## CoNi2Ir (P4/mmm)
RPA@PBEsol results
remark: doubtful: it includes the strain energy of another functional's geometry
mixing energy relative to CoIr$_{3}$ and CoNi$_{3}$ in the Pm$\bar{3}$m structure: 29.71 meV/atom